## ligand exchange [TaO(OH)3(H2O)2] + C2F3O2⁻ + H⁺ → [Ta(C2F3O2)(OH)4(H2O)] + H2O in water, ligand, in any protonation state: trifluoroacetate
r2SCAN-D4/SMD//B3LYP-D4 with 12 explicit outer waters results
remark: not checked against measurements, and ωB97M-V/SMD's mean absolute error on binding constants is 1.8 log units
log K at 25 °C: 3.1

## low-density non-crystalline InGaZnO4 (mass density 5.53 g/cm³), O atom (bonded to 1 In and 2 Ga at 1.83 to 2.08 Å), quenched, defect-free, sample ID 8
r2SCAN with semicore states results
remark: such values missed their lab check; a learned potential made the glass
oxygen-17 quadrupolar coupling C_Q: 4.78 MHz